Calculations on hcp Y (-0.75% strain applied along the [112̄0] axis) with PBEsol yield an electronic DOS in a window of about ±0.2 eV centered on the Fermi energy of 1.955 states/eV per atom, an average Fermi velocity of 2.566 10⁵ m/s, a strain energy per atom of 0.431 meV atom⁻¹ and an applied uniaxial stress (σ > 0 for tension) of -0.489 GPa.
With PBE, we obtain for tetragonal In₂AgSn [P4/mmm, tetragonal] an electronic DOS in a window of about ±0.2 eV centered on the Fermi energy of 0.431 states/eV per atom and an average Fermi velocity of 7.960 10⁵ m/s.
With PBEsol, we obtain for monoclinic Ru₂Ni₂GeSi₃ [Pm, monoclinic] an electronic DOS in a window of about ±0.2 eV centered on the Fermi energy of 0.350 states/eV per atom.
Calculations on orthorhombic Ag₅AuSn₂ [Pmm2, orthorhombic] with PBE yield an electronic DOS in a window of about ±0.2 eV centered on the Fermi energy of 0.301 states/eV per atom.
With PBEsol, we obtain for TiN [Fm-3m] (on the lattice of HfN) an electronic DOS in a window of about ±0.2 eV centered on the Fermi energy of 0.568 states/eV per atom and an average Fermi velocity of 5.620 10⁵ m/s.
Calculations on tetragonal GaAl₃S₄ [I4̄2m, tetragonal] (at p = 2.5 GPa) with AM05 yield an electronic DOS in a window of about ±0.2 eV centered on the Fermi energy of 0.084 states/eV per atom.
Calculations on monoclinic ZrCrO₅ [Pm, monoclinic] (constrained to the ZrMoO₅ lattice) with PBEsol (remark: doubtful) yield an electronic DOS in a window of about ±0.2 eV centered on the Fermi energy of 0.197 states/eV per atom.
With PBE, we obtain for monoclinic Cd₄S₃Se [C2/m, monoclinic] an electronic DOS in a window of about ±0.2 eV centered on the Fermi energy of 0.061 states/eV per atom.
Calculations on monoclinic Ta₄VCN₄ [Cm, monoclinic] (+3% strain applied along the [001] axis) with PBE yield an electronic DOS in a window of about ±0.2 eV centered on the Fermi energy of 0.394 states/eV per atom, a strain energy per atom of 12.83 meV atom⁻¹ and an applied uniaxial stress (σ > 0 for tension) of 12.96 GPa.
Calculations on PdIn3 [P63/mmc] with r2SCAN (remark: doubtful) yield an electronic DOS in a window of about ±0.2 eV centered on the Fermi energy of 0.416 states/eV per atom.
With PBEsol, we obtain for orthorhombic ZrTiGe₂ [Pmmn, orthorhombic] (at p = 3 GPa) an electronic DOS in a window of about ±0.2 eV centered on the Fermi energy of 0.389 states/eV per atom.
With r2SCAN+D3(BJ), we obtain for tetragonal BaCuGaP₂ [I4̄m2, tetragonal] (+1% strain applied along the [100] axis) (remark: doubtful) an electronic DOS in a window of about ±0.2 eV centered on the Fermi energy of 0.072 states/eV per atom.
With rev-vdW-DF2, we obtain for rhombohedral Sn₂SiC [R3m, rhombohedral] an electronic DOS in a window of about ±0.2 eV centered on the Fermi energy of 0.408 states/eV per atom and an average Fermi velocity of 6.941 10⁵ m/s.
Calculations on hexagonal Ag₃Sn [P6̄m2, hexagonal] with WC yield an electronic DOS in a window of about ±0.2 eV centered on the Fermi energy of 0.270 states/eV per atom and an average Fermi velocity of 12.34 10⁵ m/s.
Calculations on B2NSb [Cmm2] with vdW-DF2 yield an electronic DOS in a window of about ±0.2 eV centered on the Fermi energy of 0.231 states/eV per atom and an average Fermi velocity of 6.443 10⁵ m/s.
With SCAN, we obtain for rhombohedral TaZrCN [R3m, rhombohedral] an electronic DOS in a window of about ±0.2 eV centered on the Fermi energy of 0.282 states/eV per atom and an average Fermi velocity of 7.876 10⁵ m/s.